Simulation summary

Formula; Method; Remark; Result
20% CuBr-alloyed CuI:Li (N_Li = 10^16.5 cm⁻³, T_growth = 240 °C, anion share = 0.81); HSE (33% exact exchange) defect energies in mass action; -; log10 of the holes per cm³ 19.93
4H-SiC, doped with 10^20.1 cm⁻³ Al, grown at 2200 °C with anion share 0.8; our DFT code (r2SCAN); -; "log10 of the holes per cm³ 19.57; log10 of the solubility per cm³ 20.62; supersaturation -0.558 eV"
GaAs, doped with 10^18.5 cm⁻³ Be, grown at 875 °C with anion share 0.5; VASP (PBEsol with hybrid band edges); -; "log10 of the holes per cm³ 18.50; log10 of the solubility per cm³ 20.15; supersaturation -0.751 eV"
Na-doped SnSe (10^17 cm⁻³) grown at 700 °C with an anion share of 1; our DFT code (r2SCAN); -; "log10 of the holes per cm³ 20.40; acceptor level 0.00104 eV; log10 of the solubility per cm³ 20.67; supersaturation -0.816 eV"
5% MgTe-alloyed ZnTe:Na (N_Na = 10^17.1 cm⁻³, T_growth = 700 °C, anion share = 1); VASP (PBEsol with hybrid band edges); -; "log10 of the holes per cm³ 16.93; log10 of the compensating charge per cm³ 16.42"
Zn-doped GaSe (10^17.9 cm⁻³) grown at 900 °C with an anion share of 1; our DFT code (r2SCAN); -; "log10 of the holes per cm³ 17.22; supersaturation -0.211 eV"
Be-doped GaSb (10^20.18 cm⁻³) grown at 700 °C with an anion share of 0.6; VASP (PBEsol); -; "log10 of the holes per cm³ 20.18; acceptor level 0.0100 eV; supersaturation -0.160 eV"
ZnTe, doped with 10^17 cm⁻³ P, grown at 900 °C with anion share 0.4; HSE (33% exchange) defect energies with mass action; -; "log10 of the holes per cm³ 17.03; supersaturation -1.01 eV"
Be-doped BP (10^20.4 cm⁻³) grown at 1000 °C with an anion share of 0.6; VASP (PBEsol with hybrid band edges); -; "log10 of the holes per cm³ 19.93; acceptor level 0.0792 eV; log10 of the compensating charge per cm³ 19.74; supersaturation 0.800 eV"
CuInS2 grown at 925 °C (anion share 1, Cu share 1) with Na at a doping level of 10^15 cm⁻³; VASP (PBEsol); -; "log10 of the holes per cm³ 20.68; log10 of the compensating charge per cm³ 18.32; supersaturation -0.920 eV"
CuScO2 doped to 10^17.5 cm⁻³ with magnesium, grown at 450 °C in 10^0 bar of hydrogen with anion and copper shares of 0.4 and 1 respectively, and subsequently annealed at 450 °C; VASP (PBEsol with hybrid band edges); hydrogen from H2 or its compound with the anion, whichever gives it the lower chemical potential; "log10 of the holes per cm³ 16.94; log10 of the compensating charge per cm³ 16.32; supersaturation -0.335 eV"
Nb-doped WSe2 (10^20.3 cm⁻³) grown at 1100 °C with an anion share of 0.8; our DFT code (r2SCAN); -; "log10 of the holes per cm³ 20.30; acceptor level 0.0823 eV; supersaturation -0.465 eV"
doped diamond (C) sample (dopant B, dopant density 10^20.38/cm³, growth temp. 1700 °C); VASP (PBEsol); -; "log10 of the holes per cm³ 20.38; supersaturation 0.0469 eV"
10% GaP-alloyed GaAs:Zn (N_Zn = 10^17.9 cm⁻³, T_growth = 850 °C, anion share = 0.7); our DFT code (r2SCAN); -; "log10 of the holes per cm³ 17.83; supersaturation -1.21 eV"
CuGaO2 grown at 570 °C (anion share 0.5, Cu share 1) with Mg at a doping level of 10^20.6 cm⁻³; VASP (PBEsol); -; "log10 of the holes per cm³ 19.19; log10 of the compensating charge per cm³ 13.22"
InAs with 47% GaAs, doped with 10^19.3 cm⁻³ Zn, grown at 500 °C with anion share 0.55; our DFT code (r2SCAN); -; "log10 of the holes per cm³ 19.30; supersaturation -0.270 eV"